Formula	Symmetry	Theory	Volume [Å^3/atom]
Ca2GaGeN	#11	r²SCAN	20.2
Ag4GaIr3(SO4)8	#12	HSE	13.2